First-principles data

DFT-HSE06 predicts that the S(Cl) defect in orthorhombic BiAgSCl2 (Cmcm) (remark: further charges may be stable) has an ε(+1/−1) − Ev of 0.36 eV and an Ec − ε(+1/−1) of 1.60 eV. DFT-r2SCAN predicts that the (110) surface of Zr5Ga (Cmmm) (ending in half a plane of Zr over Zr and Zr) has a work function Φ of 3.37 eV. DFT-HSE06 predicts that Al on Hf's site next to Al on Hf's site in monoclinic HfO2 (P21/c) has a pair binding energy (Fermi level in the middle of the gap, positive means attraction) of -0.02 eV, a pair binding energy (Fermi level at the conduction band minimum, positive means attraction) of -0.02 eV and a pair binding energy (neutral defects, positive means attraction) of 1.85 eV. r²SCAN with HSE06 band edges predicts that the Cl(F) defect in trigonal K2GeF6 (in the growth that favours it most) (remark: further charges may be stable) has a ΔEf(q = +2) with the Fermi energy at the VBM of -2.14 eV, a ΔEf(q = +1) with the Fermi energy at the VBM of -1.06 eV and a ΔEf(q = 0) with the Fermi energy at the VBM of 0.81 eV. DFT-r2SCAN gives an isolated Si impurity in cubic AgCu7 (Fm-3m) (remark: it replaces Ag; with a chemical potential of 0.0 eV for the replaced atom) an enthalpy of solution from the pure element of -0.77 eV. r²SCAN+rVV10 gives the (103) surface of V2O5 (Pnma) (ending in 2 O (out of VO2) over O (out of VO2), O, O, V, V, VO (out of VO2), V (out of VO2) and 2 O) an outward shift δz of outer O atoms with respect to mid-slab of -0.06 angstrom. DFT-HSE06 predicts that the double perovskite RuCoY2O6 (010) surface (2 O termination above Y, from the bulk band edges) has an electron affinity of 3.70 eV. DFT-r2SCAN gives interstitial Cl diffusion in GaAs (+1 charge state) (remark: not checked against measurements) a barrier to long-range migration in 3D of 1.20 eV. DFT-r2SCAN gives the monoclinic BaPtP2O8 (110) surface (C2/m) (O termination above P, O and 2 O) an outward shift δz of outer O atoms with respect to mid-slab of -0.04 angstrom. DFT-HSE06 predicts that N on O's site next to Si on Zn's site in wurtzite ZnO (P63mc) has a pair binding energy (N(O)[−1] + Si(Zn)[+2] ⇌ (N(O)-Si(Zn))[+1], positive means attraction) of 1.70 eV. r²SCAN with HSE06 band edges gives the Se(i) defect in cubic Rh2ZnSe4 (Fd-3m) (in the growth that favours it most) (remark: further charges may be stable) a ΔEf(q = 0) with the Fermi energy at the VBM of 2.65 eV and a ΔEf(q = -1) with the Fermi energy at the VBM of 4.86 eV. r²SCAN with HSE06 band edges predicts that the Li(Zn) defect in triclinic InZn3AgS5 (P1) (site 1a at 0.5 0.34 0.01, in the growth that favours it most) (remark: further charges may be stable) has a formation energy with the Fermi level at midgap of 0.06 eV. r²SCAN+rVV10 with HSE06 band edges gives the Ga(Be) defect in SiS2-type BeCl2 an emission FWHM at room temperature for electron capture in charge state +1 of 0.74 eV. r²SCAN+rVV10 gives the V(S)[0] defect in monoclinic CdHg2S3 (Cc) (site 4a at 0.38 0.25 0.62, S-rich) a defect formation energy without geometry optimisation of 2.14 eV and a change in net magnetic moment of 0.0 μB. DFT-r2SCAN predicts that Ge/Si site exchange in triclinic Ge3Si13 (P1) (charge: 0) has an antisite pair formation energy (nearby sites) of -0.01 eV. r²SCAN with HSE06 band edges gives F on Se's site in HgGa4P4Se (R3m) (in the growth that favours it most) a ΔEf(q = +1) with the Fermi energy at the VBM of -0.21 eV, a ΔEf(q = 0) with the Fermi energy at the VBM of 0.81 eV and a ΔEf(q = -1) with the Fermi energy at the VBM of 1.03 eV. r²SCAN with HSE06 band edges predicts that the V(Zn) defect in tetragonal AlZn2AgSe4 (I-42m) (in the growth that favours it most) (remark: further charges may be stable) has a ΔEf(q = +3) with the Fermi energy at the VBM of 2.22 eV, a ΔEf(q = +2) with the Fermi energy at the VBM of 1.82 eV, a ΔEf(q = 0) with the Fermi energy at the VBM of 1.96 eV, a ΔEf(q = -1) with the Fermi energy at the VBM of 2.04 eV and a ΔEf(q = -2) with the Fermi energy at the VBM of 3.09 eV. DFT-HSE06 predicts that interstitial O in Al4CO4 (Cmc21) has an ε(0/−2) − Ev of 3.49 eV and an Ec − ε(0/−2) of 1.69 eV. r²SCAN with HSE06 band edges gives the Si(Ga) defect in orthorhombic Ga2CaO4 (Pna21) (site 4a at 0.09 0.69 0.67, in the growth that favours it most) (remark: further charges may be stable) a formation energy with the Fermi level at midgap of -1.10 eV. DFT-r2SCAN gives the tetragonal Mo5Nb4Ta (001) surface (P4/mmm) (Nb termination above Mo, Nb, Mo, Nb, Mo and Nb) a work function Φ of 3.79 eV. DFT-r2SCAN predicts that the V(Ti)[0] defect in orthorhombic Ti2La2O7 (Cmc21) (site 4a at 0 0.34 0.46, Ti-rich) has an E_f of 12.95 eV. DFT-r2SCAN gives the tetragonal Pd2NdSi2 (101) surface (I4/mmm) (Pd termination above Si) a work function Φ of 4.88 eV. r²SCAN with HSE06 band edges gives the H(i) defect in K2NiF4-type Ca2GeO4 (in the growth that favours it most) a ΔEf(q = +1) with the Fermi energy at the VBM of -1.30 eV and a ΔEf(q = -1) with the Fermi energy at the VBM of 5.65 eV. r²SCAN with HSE06 band edges gives Mg on Ba's site in double perovskite Ba2MgWO6 (Fm-3m) (in the growth that favours it most) a formation energy with the Fermi level at midgap of 1.96 eV.